Simulation summary

With rev-vdW-DF2, we obtain for AsCs2Li2 [#166] a density of 3.03 g/cm3, a decomposition energy (negative if stable) of 36 meV per atom and a DOS at EF of 0.36 per eV per atom.
With r2SCAN, we obtain for Ti6Ni7 [I4/mmm] a density of 6.79 g/cm3, a decomposition energy (negative if stable) of 52 meV per atom, an energy of cohesion of 5.03 eV atom⁻¹ and a DOS at EF of 0.78 per eV per atom.
Calculations on GaGeMg4Pt2 [#187] with r2SCAN yield a density of 7.41 g/cm3, a decomposition energy (negative if stable) of -10 meV per atom, an energy of cohesion of 3.79 eV atom⁻¹ and a DOS at EF of 0.15 per eV per atom.
With r2SCAN, we obtain for CsIn3O5 [#62] a density of 6.56 g/cm3, a decomposition energy (negative if stable) of -23 meV per atom and an energy of cohesion of 4.25 eV atom⁻¹.
Calculations on MgCdSe2 [P-4m2] with r2SCAN yield a density of 4.44 g/cm3, a decomposition energy (negative if stable) of 5 meV per atom and an energy of cohesion of 3.07 eV atom⁻¹.
With r²SCAN+rVV10, we obtain for α-Sn [#227] a density of 5.66 g/cm3, a decomposition energy (negative if stable) of 0 meV per atom, an energy of cohesion of 3.47 eV atom⁻¹ and a DOS at EF of 0.01 per eV per atom. When Sn (Fd-3m) is measured, the density is 5.75 g/cm³ (gray tin) and the cohesive energy is 303 kJ/mol (diamond structure).
Calculations on Ti3ZnN [Cmcm] with r²SCAN+rVV10 yield a density of 5.53 g/cm3, a decomposition energy (negative if stable) of -26 meV per atom, an energy of cohesion of 5.28 eV atom⁻¹ and a DOS at EF of 0.66 per eV per atom.
With r2SCAN, we obtain for C2Mo2Ta [#166] a density of 11.03 g/cm3, a decomposition energy (negative if stable) of 66 meV per atom, an energy of cohesion of 7.18 eV atom⁻¹ and a DOS at EF of 0.44 per eV per atom.
With r2SCAN, we obtain for C4Nb3Ti [#65] a density of 7.08 g/cm3, a decomposition energy (negative if stable) of 2 meV per atom, an energy of cohesion of 7.54 eV atom⁻¹ and a DOS at EF of 0.36 per eV per atom.
With rev-vdW-DF2, we obtain for LaInO [P4/nmm] a density of 6.34 g/cm3, a decomposition energy (negative if stable) of 34 meV per atom and a DOS at EF of 0.54 per eV per atom.
Calculations on Al2InP3 [#9] with r²SCAN+rVV10 yield a density of 3.31 g/cm3, a decomposition energy (negative if stable) of 3 meV per atom and an energy of cohesion of 4.07 eV atom⁻¹.
Calculations on Au3La3Sb4 [#220] with r²SCAN+rVV10 yield a density of 9.47 g/cm3, a decomposition energy (negative if stable) of -71 meV per atom and an energy of cohesion of 4.62 eV atom⁻¹.
Calculations on NaPdF3 [P-1] with r2SCAN yield a density of 4.43 g/cm3, a decomposition energy (negative if stable) of 5 meV per atom and an energy of cohesion of 3.62 eV atom⁻¹.
With r²SCAN+rVV10, we obtain for Ge3NaSbTe5 [#160] a density of 5.83 g/cm3 and an energy of cohesion of 3.08 eV atom⁻¹.
Calculations on Sc5Se8 [C2/m] with r2SCAN yield a density of 4.40 g/cm3, a decomposition energy (negative if stable) of 76 meV per atom, an energy of cohesion of 4.92 eV atom⁻¹ and a DOS at EF of 0.37 per eV per atom.
Calculations on BaF6Ti [#225] with r²SCAN+U+rVV10 yield a density of 2.81 g/cm3 and a decomposition energy (negative if stable) of 109 meV per atom.